At the DFT-HSE06 level, Fr3CsPt2H4 (Amm2) (+1.5% biaxial strain in the (100) plane) shows a longest center-to-vertex distance in the Fr coordination polyhedron of 3.740 Å.

According to DFT-r2SCAN, FrK4Br5 (Immm) has a longest center-to-vertex distance in the Fr coordination polyhedron of 3.638 Å.